Computed values

| formula | symmetry | case | theory | remark | IP [eV] |
|---|---|---|---|---|---|
| Sn2HfF8 | - | Pb substituting for Sn in a sheet, 1 in 8 | HSE06 | doubtful | 7.07 |
| Cl₆CsMnV | P312, trigonal | (112̄0) surface, 9.5 Å thick film | r2SCAN | - | 6.13 |
| PdN2O6 | - | sheet | PBEsol | - | 6.97 |
| F₄O₄UW | - | nanosheet | r2SCAN | - | 8.31 |
| Pt₃S₂Se₂Te₂ | Cm, monoclinic | (010) surface, 3.8 Å thick film | HSE06 | - | 5.75 |
| AlBa₂LiS₄ | P2₁/m, monoclinic | (100) surface, 13.7 Å thick film | PBEsol | - | 5.29 |
| SrZnBiH | P3m1 | (11-20) surface, 13.5 Å film | HSE12 | - | 4.62 |
| Na3LaCl6 | R-3 | (10-10) surface, 8.1 Å film | r2SCAN | - | 7.21 |
| Nb₂S₁₀Sn₃ | C2/m, monoclinic | nanosheet, 2-layer | vdW-DF-cx | - | 5.84 |
| dithallium carbonate (Tl₂CO₃) | C2/m, monoclinic | (001) surface, 19.2 Å thick film | TM | - | 5.50 |
| CaO₆Ru₂ | P3̄1m, trigonal | (112̄0) surface, 5.2 Å thick film | HSE06 | - | 5.33 |
| geikielite (magnesium titanium trioxide) | R3̄, rhombohedral | (101̄1) surface, 4.2 Å thick film | HISS | - | 6.98 |